Calculations on cubic BaZrO<sub>3</sub> (110) on a rhombohedral NaInSe<sub>2</sub> (10-14) substrate with r2SCAN+rVV10 with HSE06 band edges yield a valence band discontinuity ΔE<sub>v</sub> (positive if higher in the film) of -2.03 eV and a conduction band discontinuity ΔE<sub>c</sub> (positive if higher in the film) of 0.867 eV.

Calculations on cubic NaCl (110) on a cubic AlSb (110) substrate, lattice match 2 with r2SCAN+rVV10 with HSE06 band edges yield a valence band discontinuity ΔE<sub>v</sub> (positive if higher in the film) of -4.34 eV and a conduction band discontinuity ΔE<sub>c</sub> (positive if higher in the film) of 0.788 eV.

With r2SCAN+rVV10 with HSE06 band edges, we obtain for monoclinic Ga<sub>2</sub>Se<sub>3</sub> (010) on a cubic GaSb (110) substrate a valence band discontinuity ΔE<sub>v</sub> (positive if higher in the film) of -1.05 eV and a conduction band discontinuity ΔE<sub>c</sub> (positive if higher in the film) of 0.394 eV.

With r2SCAN+rVV10 with HSE06 band edges, we obtain for orthorhombic MoO<sub>3</sub> (100) on a cubic Si (100) substrate, lattice match 3 a valence band discontinuity ΔE<sub>v</sub> (positive if higher in the film) of -2.14 eV and a conduction band discontinuity ΔE<sub>c</sub> (positive if higher in the film) of -0.0487 eV.

With r2SCAN+rVV10 with HSE06 band edges, we obtain for orthorhombic Ta<sub>3</sub>N<sub>5</sub> (110) on an orthorhombic Bi<sub>2</sub>SiO<sub>5</sub> (100) substrate a valence band discontinuity ΔE<sub>v</sub> (positive if higher in the film) of 1.43 eV and a conduction band discontinuity ΔE<sub>c</sub> (positive if higher in the film) of -0.0718 eV.

Calculations on cubic ZnSe<sub>2</sub> (100) on a cubic LiH (100) substrate with r2SCAN+rVV10 with HSE06 band edges yield a valence band discontinuity ΔE<sub>v</sub> (positive if higher in the film) of -0.0761 eV and a conduction band discontinuity ΔE<sub>c</sub> (positive if higher in the film) of -2.39 eV.

With r2SCAN+rVV10 with HSE06 band edges, we obtain for SiO<sub>2</sub> (100) [I-42d] on a cubic Sc<sub>2</sub>O<sub>3</sub> (110) substrate a valence band discontinuity ΔE<sub>v</sub> (positive if higher in the film) of -1.42 eV and a conduction band discontinuity ΔE<sub>c</sub> (positive if higher in the film) of 0.725 eV.

With r2SCAN+rVV10 with HSE06 band edges, we obtain for cubic PbTiO<sub>3</sub> (100) on a cubic BaSnO<sub>3</sub> (110) substrate, lattice match 2 a valence band discontinuity ΔE<sub>v</sub> (positive if higher in the film) of 0.682 eV and a conduction band discontinuity ΔE<sub>c</sub> (positive if higher in the film) of 0.805 eV.

Calculations on orthorhombic ScAlN<sub>2</sub> (010) [wurtzite (10-10)] on a tetragonal BiOI (001) substrate with r2SCAN+rVV10 with HSE06 band edges yield a valence band discontinuity ΔE<sub>v</sub> (positive if higher in the film) of 1.67 eV and a conduction band discontinuity ΔE<sub>c</sub> (positive if higher in the film) of 3.87 eV.

Calculations on tetragonal AlGaAs<sub>2</sub> (100) [zincblende (110)] on a cubic ZrO<sub>2</sub> (110) substrate with r2SCAN+rVV10 with HSE06 band edges yield a valence band discontinuity ΔE<sub>v</sub> (positive if higher in the film) of 3.47 eV and a conduction band discontinuity ΔE<sub>c</sub> (positive if higher in the film) of 0.221 eV.

Calculations on Fm-3m BaF2(110) on Pn-3m Cu2O(110), fit 2 with r2SCAN+rVV10 with HSE06 band edges yield a valence band discontinuity ΔE<sub>v</sub> (positive if higher in the film) of -4.26 eV and a conduction band discontinuity ΔE<sub>c</sub> (positive if higher in the film) of 2.63 eV.

With r2SCAN+rVV10 with HSE06 band edges, we obtain for a monoclinic HfO2(10-1)/K2PtCl4(111) heterostructure a valence band discontinuity ΔE<sub>v</sub> (positive if higher in the film) of -0.203 eV and a conduction band discontinuity ΔE<sub>c</sub> (positive if higher in the film) of 2.39 eV.

With r2SCAN+rVV10 with HSE06 band edges, we obtain for orthorhombic Ta<sub>3</sub>I<sub>7</sub> (001) on a tetragonal Cu<sub>2</sub>ZnSnS<sub>4</sub> (100) substrate a valence band discontinuity ΔE<sub>v</sub> (positive if higher in the film) of -0.293 eV and a conduction band discontinuity ΔE<sub>c</sub> (positive if higher in the film) of -0.379 eV.

With r2SCAN+rVV10 with HSE06 band edges, we obtain for Pnma GeS(100) on R-3c Ga2O3(0001) a valence band discontinuity ΔE<sub>v</sub> (positive if higher in the film) of 2.58 eV and a conduction band discontinuity ΔE<sub>c</sub> (positive if higher in the film) of -0.363 eV.

Calculations on Fm-3m KF(100) on Pna21 CdP2(100), fit 2 with r2SCAN+rVV10 with HSE06 band edges yield a valence band discontinuity ΔE<sub>v</sub> (positive if higher in the film) of -4.48 eV and a conduction band discontinuity ΔE<sub>c</sub> (positive if higher in the film) of 1.81 eV.

With r2SCAN+rVV10 with HSE06 band edges, we obtain for cubic BaZrO<sub>3</sub> (100) on a rhombohedral InSe (0001) substrate a valence band discontinuity ΔE<sub>v</sub> (positive if higher in the film) of -0.845 eV and a conduction band discontinuity ΔE<sub>c</sub> (positive if higher in the film) of 2.71 eV.

Calculations on P63/mmc MoSe2(0001) on P63/mmc K3As(0001) with r2SCAN+rVV10 with HSE06 band edges yield a valence band discontinuity ΔE<sub>v</sub> (positive if higher in the film) of -0.817 eV and a conduction band discontinuity ΔE<sub>c</sub> (positive if higher in the film) of -0.145 eV.

With r2SCAN+rVV10 with HSE06 band edges, we obtain for tetragonal LaOBr (001) on a cubic GaAs (100) substrate, lattice match 2 a valence band discontinuity ΔE<sub>v</sub> (positive if higher in the film) of -2.90 eV and a conduction band discontinuity ΔE<sub>c</sub> (positive if higher in the film) of 0.819 eV.

Calculations on monoclinic MgWO<sub>4</sub> (010) on a trigonal SiO<sub>2</sub> (10-11) substrate, lattice match 2 with r2SCAN+rVV10 with HSE06 band edges yield a valence band discontinuity ΔE<sub>v</sub> (positive if higher in the film) of -0.0790 eV and a conduction band discontinuity ΔE<sub>c</sub> (positive if higher in the film) of -3.13 eV.

With r2SCAN+rVV10 with HSE06 band edges, we obtain for cubic BP (110) on a cubic CdSe (110) substrate, lattice match 2 a valence band discontinuity ΔE<sub>v</sub> (positive if higher in the film) of 1.50 eV and a conduction band discontinuity ΔE<sub>c</sub> (positive if higher in the film) of 2.06 eV.

With r2SCAN+rVV10 with HSE06 band edges, we obtain for I-42d ZnGeP2(100) on P63/mmc Na3Sb(10-11) a valence band discontinuity ΔE<sub>v</sub> (positive if higher in the film) of 0.158 eV and a conduction band discontinuity ΔE<sub>c</sub> (positive if higher in the film) of 1.14 eV.

Calculations on rhombohedral SrCN<sub>2</sub> (01-12) on a trigonal Si<sub>3</sub>N<sub>4</sub> (10-10) substrate with r2SCAN+rVV10 with HSE06 band edges yield a valence band discontinuity ΔE<sub>v</sub> (positive if higher in the film) of -1.19 eV and a conduction band discontinuity ΔE<sub>c</sub> (positive if higher in the film) of -2.92 eV.

Calculations on cubic AgBr (100) on a cubic BaSnO<sub>3</sub> (100) substrate, lattice match 2 with r2SCAN+rVV10 with HSE06 band edges yield a valence band discontinuity ΔE<sub>v</sub> (positive if higher in the film) of 2.06 eV and a conduction band discontinuity ΔE<sub>c</sub> (positive if higher in the film) of 1.42 eV.

Calculations on I4/mmm CaO2(001) on P42/mnm SnO2(110) with r2SCAN+rVV10 with HSE06 band edges yield a valence band discontinuity ΔE<sub>v</sub> (positive if higher in the film) of 2.01 eV and a conduction band discontinuity ΔE<sub>c</sub> (positive if higher in the film) of 4.27 eV.

Calculations on tetragonal Ga<sub>2</sub>Te<sub>5</sub> (100) on a cubic Si (111) substrate with r2SCAN+rVV10 with HSE06 band edges yield a valence band discontinuity ΔE<sub>v</sub> (positive if higher in the film) of -0.245 eV and a conduction band discontinuity ΔE<sub>c</sub> (positive if higher in the film) of 0.134 eV.

Calculations on cubic Gd<sub>2</sub>Ti<sub>2</sub>O<sub>7</sub> (100) on a cubic Lu<sub>2</sub>O<sub>3</sub> (100) substrate with r2SCAN+rVV10 with HSE06 band edges (remark: 4f levels left out) yield a valence band discontinuity ΔE<sub>v</sub> (positive if higher in the film) of 0.477 eV and a conduction band discontinuity ΔE<sub>c</sub> (positive if higher in the film) of -0.748 eV.

With r2SCAN+rVV10 with HSE06 band edges, we obtain for cubic MgO (100) on a tetragonal CdSnP<sub>2</sub> (100) substrate a valence band discontinuity ΔE<sub>v</sub> (positive if higher in the film) of -1.01 eV and a conduction band discontinuity ΔE<sub>c</sub> (positive if higher in the film) of 4.49 eV.

With r2SCAN+rVV10 with HSE06 band edges, we obtain for orthorhombic KO (110) on a hexagonal BN (0001) substrate a valence band discontinuity ΔE<sub>v</sub> (positive if higher in the film) of 0.979 eV and a conduction band discontinuity ΔE<sub>c</sub> (positive if higher in the film) of -0.301 eV.

With r2SCAN+rVV10 with HSE06 band edges, we obtain for tetragonal CuAlTe<sub>2</sub> (103) on a rhombohedral NiBr<sub>2</sub> (0001) substrate, lattice match 2 a valence band discontinuity ΔE<sub>v</sub> (positive if higher in the film) of 1.42 eV and a conduction band discontinuity ΔE<sub>c</sub> (positive if higher in the film) of 0.247 eV.

Calculations on cubic Ba<sub>2</sub>MgWO<sub>6</sub> (110) on a tetragonal CuInSe<sub>2</sub> (110) substrate with r2SCAN+rVV10 with HSE06 band edges yield a valence band discontinuity ΔE<sub>v</sub> (positive if higher in the film) of -2.51 eV and a conduction band discontinuity ΔE<sub>c</sub> (positive if higher in the film) of 1.03 eV.

With r2SCAN+rVV10 with HSE06 band edges, we obtain for rhombohedral KErTe<sub>2</sub> (11-20) on a hexagonal MoTe<sub>2</sub> (0001) substrate (remark: 4f levels left out) a valence band discontinuity ΔE<sub>v</sub> (positive if higher in the film) of 0.422 eV and a conduction band discontinuity ΔE<sub>c</sub> (positive if higher in the film) of 0.860 eV.

With r2SCAN+rVV10 with HSE06 band edges, we obtain for orthorhombic Na<sub>2</sub>PtO<sub>2</sub> (001) on an orthorhombic YScO<sub>3</sub> (001) substrate, lattice match 2 a valence band discontinuity ΔE<sub>v</sub> (positive if higher in the film) of 0.992 eV and a conduction band discontinuity ΔE<sub>c</sub> (positive if higher in the film) of -2.12 eV.